Calculations on a (001) slab of zinc hexafluoroantimonate (P-1) (outermost layer F, subsurface F, F and Sb) with r²SCAN+rVV10 yield a work of cleavage of 18.7 meV/Å² and a directionally averaged tensile surface stress of 0.0 N/m.
Calculations on the point defect Mn(Ga) in AgGa3As2Se2 (P-4m2) (crystallographic site 2f, (x, y, z) = (0.5, 0.5, 0.26)) with r²SCAN with HSE06 band edges yield a number of singly occupied orbitals in the 0 charge state of 4 and a number of singly occupied orbitals in the -1 charge state of 5.